Computed values

LiNiNp2S5 (space group Cmc21)
functional: DFT-r2SCAN
density of states at the Fermi energy including spin-orbit interaction: 0.47 per eV per atom

Ti10BBi6 (space group P-31m)
functional: DFT-r2SCAN
density of states at the Fermi energy including spin-orbit interaction: 0.64 per eV per atom